Calculated properties

compound  symmetry  system  theory  remark  isotropic part of the zinc-67 hyperfine coupling [MHz]  axial hyperfine parameter b(⁶⁷Zn) (where A∥ = a + 2b) [MHz]
wurtzite zinc oxide  No. 186  point defect Pd_Zn, charge +2, spin 1, about C3v symmetry, nucleus: Zn with 4 O at 1.94 to 2.01 Å, 3.37 Å from the atom with the most spin, mean of 6 alike  DFT-HSE06  the isotropic part lacks core polarization  -3.51  0.71